We ran r2SCAN on BaTeO2F4 (P1) and found that its magnetization M is 0.00 Bohr magnetons per atom.